Calculated properties

At the ωB97M-V with measured sublimation enthalpies level, the reaction 1/2 [Cu(Me-amd)]2(g) + 3/2 N2O(g) → Cu(s) + CH3NC(CH3)NCO(g) + H2(g) + 3/2 N2(g) + 1/2 H2O(g) (Me-amd: N,N'-dimethylacetamidinate) (remark: this method missed its lab check) shows a reaction enthalpy at 298 K of -3.86 eV.
According to ωB97M(2) with measured sublimation enthalpies, the reaction Ni(EtCp)2(g) + 28 H2O(g) → Ni(s) + 14 CO2(g) + 37 H2(g) (remark: the same calculation in ωB97M-V missed its lab check) has a reaction enthalpy at 298 K of 11.49 eV.
According to ωB97M-V with measured sublimation enthalpies and rev-vdW-DF2's formation energy of the solid, the reaction Ni(iPr-amd)2(g) + 3 Al(C2H5)3(g) → NiAl(s) + 2 Al(iPr-amd)(C2H5)2(g) + 5 C2H4(g) + 5/2 H2(g) (iPr-amd: N,N'-diisopropylacetamidinate) (remark: this method missed its lab check) has a reaction enthalpy at 298 K of -1.82 eV.
According to CCSD(T) with measured sublimation enthalpies, the gas-to-solid reaction forming one W(s) from WBr5(g) and 5/2 HCHO(g), with 5/2 CO(g) and 5 HBr(g) as by-products has a reaction enthalpy at 298 K of 0.16 eV.
According to CCSD(T) with measured sublimation enthalpies and rev-vdW-DF2's formation energy of the solid, the reaction Sc(N(CH3)2)3(g) + SiHCl3(g) → ScSi(s) + 14/5 CH3NCH2(g) + 1/5 HCN(g) + 1/2 H2(g) + 1/5 CH4(g) + 3 HCl(g) has a reaction enthalpy at 298 K of 4.54 eV.
At the CCSD(T) with measured sublimation enthalpies and rev-vdW-DF2's formation energy of the solid level, the net deposition reaction TiCl4 (g) + 8 SiH3Cl (g) -> TiSi2 (s) + 6 SiH2Cl2 (g) + 6 H2 (g) shows a reaction enthalpy at 298 K of -1.51 eV.
According to CCSD(T) with measured sublimation enthalpies, the reaction 3 Zn(C2H5)2(g) + MoOCl3(g) → Mo(s) + 3 Zn(C2H5)Cl(g) + 5/2 C2H4(g) + CO(g) + 5/2 H2(g) has a reaction enthalpy at 298 K of -0.34 eV.
At the ωB97M(2) with measured sublimation enthalpies level, the reaction Ir(hfac)(CO)2(g) + 15/4 O2(g) → Ir(s) + 3 CF2O(g) + 4 CO2(g) + 1/2 H2O(g) (hfac: hexafluoroacetylacetonate) (remark: the same calculation in ωB97M-V missed its lab check) shows a reaction enthalpy at 298 K of -16.07 eV.
At the ωB97M-V with measured sublimation enthalpies level, the reaction Co(tmeda)Cl2(g) + CH3OH(g) → Co(s) + CH3N(CH3)CHCHN(CH3)CH3(g) + HCHO(g) + H2(g) + 2 HCl(g) (tmeda: tetramethylethylenediamine) (remark: this method missed its lab check) shows a reaction enthalpy at 298 K of 3.37 eV.
According to ωB97M(2) with measured sublimation enthalpies, the reaction Rh(hfac)(CO)2(g) + 9/4 N2H4(g) → Rh(s) + CO2(g) + 4 HCN(g) + 2 CO(g) + 1/4 N2(g) + 6 HF(g) (hfac: hexafluoroacetylacetonate) (remark: the same calculation in ωB97M-V missed its lab check) has a reaction enthalpy at 298 K of -0.27 eV.
At the CCSD(T) with measured sublimation enthalpies level, the reaction Pt(CH3)3Cp(g) + 8 (CH3)2NNH2(g) → Pt(s) + 8 CH3NCH2(g) + 8 HCN(g) + 15 H2(g) shows a reaction enthalpy at 298 K of 8.31 eV.
According to CCSD(T) with measured sublimation enthalpies and rev-vdW-DF2's formation energy of the solid, the reaction Ta(CH3O)5(g) + 9/2 Al(CH3)3(g) → Al3Ta(s) + 3/2 Al(CH3O)(CH3)2(g) + 7/2 CO(g) + 21/2 CH4(g) has a reaction enthalpy at 298 K of -1.46 eV.
According to CCSD(T) with measured sublimation enthalpies and rev-vdW-DF2's formation energy of the solid, the reaction 5 Mo(N(CH3)2)4(g) + 3 SiH4(g) → Mo5Si3(s) + 16 HN(CH3)2(g) + 4 CH3NCH2(g) has a reaction enthalpy at 298 K of -10.34 eV.
At the ωB97M(2) with measured sublimation enthalpies and rev-vdW-DF2's formation energy of the solid level, Ti(C6H6)2(g) + 3 SiH2Cl2(g) → TiSi(s) + 2 C6H6(g) + 2 SiHCl3(g) + 2 H2(g) (remark: the same calculation in ωB97M-V missed its lab check) shows a reaction enthalpy at 298 K of -1.84 eV.
At the ωB97M(2) with measured sublimation enthalpies and rev-vdW-DF2's formation energy of the solid level, the conversion of 5 gaseous Ti(N(CH3)2)4 and 12 gaseous SiHCl3 into solid Ti5Si3, 9 gaseous SiCl4, 20 gaseous CH3NCH2 and 16 gaseous H2 (remark: the same calculation in ωB97M-V missed its lab check) shows a reaction enthalpy at 298 K of 22.58 eV.
According to CCSD(T) with measured sublimation enthalpies and rev-vdW-DF2's formation energy of the solid, the reaction Sc(Me-amd)Cp2(g) + 3 Al(C2H5)3(g) → Al3Sc(s) + 12/5 CpH(g) + 9 C2H4(g) + 2 HCN(g) + 29/5 H2(g) (Me-amd: N,N'-dimethylacetamidinate) has a reaction enthalpy at 298 K of 12.63 eV.